{"formula": "CoSi2", "sg": "Fm-3m", "case": "interstitial Ag", "xc": "DFT-PBEsol", "remark": "not checked against measurements; may not be converged with the cell's size", "formation energy relative to the most stable Ag site in the extreme Co-rich limit, where a native defect has zero formation energy [eV]": 0.70, "formation energy relative to the most stable Ag site in the extreme Si-rich limit, where a native defect has zero formation energy [eV]": 1.55, "formation energy relative to the most stable Ag site, at the midpoint of the chemical potential range [eV]": 1.12}